W diffusion along the coincidence interface of Ru(0001) with bcc Ta(110), matched at 6:5 surface cells, rotated by 19.5°, Ta strained by 0.2% and -1.8% by DFT (PBEsol) (remark: the same calculation in r2SCAN missed its lab check; an idealized interface; metastable, as the host can rebuild around the defect) -> migration energy of the substitutional tungsten–ruthenium vacancy complex along [21̄1̄0] 2.35 eV, migration energy of the substitutional tungsten–ruthenium vacancy complex along [011̄0] 2.51 eV
W transport along the (112̄3)/[11̄00] symmetric tilt grain boundary in hexagonal close-packed Ru by RPBE (remark: the same calculation in r2SCAN missed its lab check) -> migration energy of the substitutional tungsten–ruthenium vacancy complex along [11̄00] 1.23 eV, migration energy of the substitutional tungsten–ruthenium vacancy complex along [112̄2̄] 1.23 eV, W interstitial(cy) migration barrier along [11̄00] 0.93 eV